First-principles data

At the DFT-r2SCAN level, orthorhombic YRhPt (Imma, no. 74) shows a states at the Fermi level per eV per atom of its element (Y 4d) of 0.57, a states at the Fermi level per eV per atom of its element (Rh 4d) of 0.84 and a states at the Fermi level per eV per atom of its element (Pt 5d) of 0.47.